Within HSE06 on r²SCAN+rVV10 geometries, an unsupported (011) nanosheet comprising 8 cationic layers of orthorhombic Pca21-Hf₀.₅Zr₀.₅O₂ (polar axis ∥ c, Hf–Zr alternating planes, -3% biaxial strain, 1(OH⁻ on +P face + H⁺ on −P face) per 35 Å²) (remark: not checked against measurements; the bare film is only metastable; it may have no barrier to the lower form; sensitive to the arrangement of H; only metastable) is found to have an ionisation potential shift relative to the clean slab (measured from the bulk valence band maximum, averaged over the two faces) of -0.44 eV.
Within one-shot HSE06 on r²SCAN+rVV10 orbitals and geometries, a vacuum-separated ZrO₂ (101) slab containing 8 cation layers and constructed from the monoclinic structure (space group P21/c) (surface loading of 2 H₂O for every 42 Å² of each face) (remark: not checked against measurements; sensitive to the arrangement of H) is found to have an ionisation potential shift relative to the clean slab (measured from the bulk valence band maximum, averaged over the two faces) of 0.93 eV.
Within r²SCAN+rVV10, an unsupported (101) nanosheet comprising 8 cationic layers of orthorhombic Pca21-HfO₂ (polar axis ∥ c, 1 O_ads (peroxide)/36 Å² on each face) (remark: not checked against measurements; the bare film is only metastable; it may have no barrier to the lower form; only metastable) is found to have an ionisation potential shift relative to the clean slab (measured from the bulk valence band maximum, averaged over the two faces) of 0.84 eV.